Simulation summary

DFT (PBEsol) predicts that YAg2In4 [P4/mmm] (remark: without LO-TO splitting) has a top optical phonon of 185 cm⁻¹.
CHGNet 0.3.0 (machine-learned potential) predicts that RbNaCdF6 [P312] (+3% shear strain between [11-20] and [0001]) has a lowest optical phonon at the zone centre (negative if imaginary) of 19.41 cm⁻¹.
DFT (PBEsol) predicts that HfAg5 [P4/mmm] (-1% biaxial strain in the (001) plane) has a density of states within about 0.2 eV of the Fermi level of 0.518 states/eV per atom, an energy relative to the unstrained cell of 1.199 meV/atom and a mean in-plane stress, positive in tension of -1.103 GPa.
HSE06 hybrid DFT gives YCu2GeAs [I4mm] a density of states within about 0.2 eV of the Fermi level of 0.373 states/eV per atom.
PBEsol+SOC gives ordered Cu3In0.5Ga0.5 [P-6m2] a density of states within about 0.2 eV of the Fermi level of 0.311 states/eV per atom.
r2SCAN+rVV10 gives tetragonal BaPbO3 [I4/mcm] (+2% biaxial strain in the (100) plane) an energy relative to the unstrained cell of 7.917 meV/atom and a mean in-plane stress, positive in tension of 3.918 GPa.
r2SCAN+D3(BJ) gives Ti3Se2S4 [C2/m] (at 2 GPa) a lowest optical phonon at the zone centre (negative if imaginary) of 114.1 cm⁻¹.
PET-OMAD-S (machine-learned potential) gives Cs2CaTe2 [Ibam] (remark: without LO-TO splitting) a top optical phonon of 236 cm⁻¹.
evGW@r2SCAN predicts that Ba2GaSbO6 [Fm-3m] has a theoretical smallest direct gap of 2.771 eV.
BEEF-vdW predicts that SrMg2In2 [I4/mmm] has a density of states within about 0.2 eV of the Fermi level of 0.470 states/eV per atom.
DFT (PBEsol) predicts that ordered Ba2Mg0.5Zn0.5 [P4/mmm] has a bulk modulus of 14 GPa.
r2SCAN meta-GGA predicts that CuAu-ordered Ga0.5Al0.5As [P-4m2] (-1.5% isotropic strain within the (100) plane) has a volume of 22 Å³ per atom.